DFT results

HSE06 hybrid DFT gives tetragonal Li2InI3 in P-4m2, #115 (at 4 GPa) a calculated lowest direct band-gap energy E_dir of 3.561 eV.